Calculations on a C atom (in C4H10Ga; bonded to 2 H, C and Ga, and to Ti of the surface) of reacted GaEt3 (split into C4H10Ga (on Si and Ti) and C2H5 (on Si and Ti)) on clean (001)-oriented C54 TiSi2 surface (surface coverage 0.64 nm⁻²) with r2SCAN ΔSCF on r2SCAN+rVV10 geometries (remark: not checked against measurements; the thin slab distorts; the surface is metastable, as it has a lower form; other products may be lower) yield a core-level C 1s binding-energy shift (relative to C bonded to 2 H, C and Ga in gaseous GaEt3, after adding the adsorbate-free surface's work function) of -1.13 eV, an initial-state part of the C 1s shift (relative to C bonded to 2 H, C and Ga in gaseous GaEt3, after adding the adsorbate-free surface's work function) of 1.27 eV and a final-state (screening) part of the C 1s shift (relative to C bonded to 2 H, C and Ga in gaseous GaEt3, after adding the adsorbate-free surface's work function) of -2.40 eV.